DFT results

compound	symmetry	theory	shear modulus G [GPa]	elastic modulus (E) [GPa]
Pr2NiTiO6	P21/c	r²SCAN+U	82	212
CuFeO3	C2/m, No. 12	r²SCAN+U	79	203